DFT results

| compound | space group | method | remark | result |
|---|---|---|---|---|
| PtIn | C2/m | r2SCAN | metallic, and in good metals electrons carry most of the heat | bulk over shear modulus 3.02; longitudinal sound speed 3.93 km/s; transverse sound speed 1.89 km/s; mean sound speed 2.12 km/s; Debye temperature 237 K; minimum lattice thermal conductivity 0.61 W/(m K) |
| SrAmHfTiO6 | F-43m | r2SCAN+U | - | mean Bader basin volume (Sr) 16.3 Å³; mean Bader basin volume (Am) 19.7 Å³; mean Bader basin volume (Hf) 9.4 Å³; mean Bader basin volume (Ti) 6.7 Å³; mean Bader basin volume (O) 12.9 Å³ |
| CuIr₂Sr₂Si₃ | Amm2 | r2SCAN | - | states at the Fermi level per eV per atom of its element (Sr 4d) 0.48; states at the Fermi level per eV per atom of its element (Ir 5d) 0.28; states at the Fermi level per eV per atom of its element (Cu 3d) 0.12; states at the Fermi level per eV per atom of its element (Si 3p) 0.40 |
| VLi₄Te₃O₁₂ | P2 | r2SCAN | - | sizes of spin moments (with spin-orbit coupling, V) 0.79 μB |
| CuMoTi₄ | P4/mmm | r2SCAN | - | net moment 0.2 μB per atom |
| TiCu₃Cs₂F₁₂ | P2₁/c | r2SCAN | - | net moment 0.0 μB per atom |
| Sr₅Ge₃ | I4/mcm | r2SCAN | - | states at the Fermi level 0.25 per eV per atom |
| TiHfAs | I4/mmm | r2SCAN | - | colour CIELAB (L*) 76; colour CIELAB (a*) 2; colour CIELAB (b*) 1; colour CIELAB (C*) 3 |
| Al₂Cu₂Sr | P4/nmm | r2SCAN | - | energy of formation -0.2 eV per atom |
| ZnKP₃O₉ | R3 | r2SCAN | - | electron density of states mass 0.53 m_e; effective density of conduction states at 300 K 9.7e+18 per cm³; distance to the next conduction band 2.68 eV; hole mass 18 m_e; hole density of states mass 18 m_e; effective density of valence states at 300 K 2e+21 per cm³ |
| PdRhLaSb₂ | P4/nmm | r2SCAN | - | states at the Fermi level per eV per atom of its element (La 5d) 0.42; states at the Fermi level per eV per atom of its element (La 4f) 0.10; states at the Fermi level per eV per atom of its element (Rh 4d) 0.39; states at the Fermi level per eV per atom of its element (Pd 4d) 0.24; states at the Fermi level per eV per atom of its element (Sb 5s) 0.057; states at the Fermi level per eV per atom of its element (Sb 5p) 0.30 |
| La3Cu2Zn7 | R-3m | r2SCAN | - | energy of formation -0.3 eV per atom |